Simulation summary

r²SCAN molecular dynamics predicts that the recoil ejection of SiF from the surface of reconstructed NH₂,NH-terminated amorphous Si₃N₄ after addition of HF at 0.9 per nm² (17.08 eV center-of-mass recoil of SiF along the outward normal, with its Si atom 2.60 Å below the highest atom and 3 Si-N bonds to the substrate, cell area 1.16 nm², T = 0 K, one trajectory) (remark: a learned potential made the glass) has an increase in potential energy at t = 88.47 fs of 11.35 eV, an increase in potential energy at t = 113.37 fs of 11.12 eV, an increase in potential energy at t = 144.12 fs of 11.52 eV and an increase in potential energy at t = 182.4 fs of 12.28 eV.
DFT (PBEsol) gives the band of the scissor of GeH2 bonded to Ge (mixed with the scissor of GeH2 bonded to two Ge; one mode per cell) at the reacting site after the step Ge2H6(g) → Ge2H5* + H* (at the two atoms of one dimer (bare Si and bare Ge)) on pristine Si(001)(2×1) (in-plane cell area of 2.4 nm²) (remark: the product may have lower forms) a harmonic vibrational wavenumber ν̃ of 798 cm^-1.
r²SCAN on HSE06 geometries gives a H–Sn defect pair (Hᵢ–Sn(Ge)) in Ge (germanium) (at the measured lattice, charge 0, spin 1/2, about C3v symmetry, nucleus: Ge with 3 Ge at 2.43 to 2.45 Å and 1 Sn at 2.60 Å, 2.6 Å from the atom with the most spin, mean of 3 alike) (remark: this charge is never the stable one; sensitive to the k-mesh; rough, as it's sensitive to the k-mesh; the isotropic part lacks core polarization) an isotropic ⁷³Ge hyperfine constant of -6.01 MHz and a ⁷³Ge axial hyperfine parameter b (defined by A∥ = a + 2b) of -1.47 MHz.
hybrid DFT (HSE06) predicts that a Ni interstitial (Niᵢ) in alpha-aluminium oxide (space group R3̄c) (charge +2, spin 1, about S6 symmetry, nucleus: O with 4 Al at 1.85 to 1.99 Å, 4.62 Å from the atom with the most spin, mean of 6 alike) has a smallest-magnitude principal value of the ¹⁷O hyperfine tensor of -0.36 MHz, an intermediate-magnitude principal value of the ¹⁷O hyperfine tensor of -0.36 MHz, a ¹⁷O principal hyperfine coupling constant (largest in magnitude) of -1.11 MHz and a core spin-polarisation contribution to A_iso(¹⁷O) of 0.11 MHz.
optB88-vdW//rev-vdW-DF2 gives the reaction Mo(CH2CHCH2)Cp(CO)2* → MoCp(CO)2* + CH2CHCH2* on Mo(321) precovered with 6.6 CO per nm² (1.67 nm² cell) (remark: the same calculation in rev-vdW-DF2 missed its lab check on clean surfaces' barriers; the barrier may be far too high, as the path may not begin at the reactant's lowest pose; the clean surface was searched harder than the layer; the saddle is mainly another motion than the bond's breaking; the clean surface's value is doubtful; it binds differently on the clean surface) a ΔETS relative to the clean surface (gas-phase reference for both) of 1.65 eV.
DFT (PBEsol) predicts that the band of the antisymmetric Hf-O stretch of O bonded to three Hf and Ti (mixed with the Hf-O stretch of O bonded to Hf and Ti; Ti-O stretch of O bonded to three Hf and Ti; one mode per cell) at the reacting site after the step O-H* + TiCl4 → O-TiCl3* + HCl on hydroxylated monoclinic HfO2(-111), with 2.3 terminal OH and 2.3 bridging OH per nm² (1.3 nm² cell) (remark: not checked against measurements; the product may have lower forms; less sure, as it couples to atoms that were held; rough, from few k-points) has an IR intensity per cell summed over both in-plane directions of 210 km/mol.
PBEsol ΔSCF on r²SCAN+rVV10 geometries predicts that a C atom (in C2H6GaO; bonded to 3 H and C) of the adsorbed product of the step O-GaEt2* + H2O → O-GaEt(OH)* + C2H6 (earlier: GaEt3 binds at O-H and loses Et as C2H6) on (010)-oriented β-Ga₂O₃ with a hydroxylated surface (terminal OH: 5.8 × 10¹⁴ cm⁻², bridging OH: 5.8 × 10¹⁴ cm⁻²) (areal coverage of 0.73 per square nanometer) (remark: not checked against measurements; the product may have lower forms) has a shift in carbon 1s binding energy from that of carbon bonded to 3 H and one C in gaseous triethylgallium (TEG) of -0.37 eV.
CCSD(T)//ωB97X-D3(BJ) gives gas-phase ligand exchange between GaH(C₂H₅)₂ and SiH₄ to form GaH₂(C₂H₅) and SiH₃CH₂CH₃ (remark: not checked against measurements; its basis overbinds saddles with such heavy atoms, so the barrier is probably too low) a ΔH‡(298 K) relative to separated reactants on the singlet surface of 107.9 kJ/mol.
DFT (r2SCAN) gives a Si dangling bond (backed by two O and one Si) with added SH near the interface of SiO2 on Si0.75Ge0.25(110) strained to Si (1.4 Å into the a-SiO₂ from interface 1) (remark: one site in one model; shallow levels aren't counted; a lower structure may be missing; its depth differs with its charge) a charge state stable throughout the band gap of Si₀.₇₅Ge₀.₂₅ of 0.00 e.
RPBE//rev-vdW-DF2 gives the step in which adsorbed CHC(O)O and adsorbed O react to give adsorbed CC(O)O and adsorbed OH on Rh(100) (remark: not checked against measurements) a surface reaction energy ΔE, each adsorbate in its own cell of -0.18 eV.
RPBE gives P_Si at the CoSi₂(111)/3C-SiC(111) coincidence interface with Si termination on both sides (A = 1.10 nm² per solute, coincidence lattice of 9:13 surface meshes, azimuthal rotation 13.9°, SiC strained by 1.5% and 1.5%) (remark: not checked against measurements; an idealized interface, with no sites tried inside the SiC) a ΔE_seg for the lowest-energy segregation site, bulk CoSi₂ substitutional reference (negative = attractive) of -0.62 eV.
r²SCAN on HSE06 geometries predicts that a Ga–B defect pair (Ga(Al)–B(Al)) in AlN (aluminum nitride) (charge +1, spin 1/2, about C1 symmetry, nucleus: Al with 4 N at 1.86 to 1.88 Å, 1.88 Å from the atom with the most spin, the lower in isotropic coupling's size of 2 such) has a net unpaired spin inside the atomic Voronoi polyhedron of -0.002 electrons.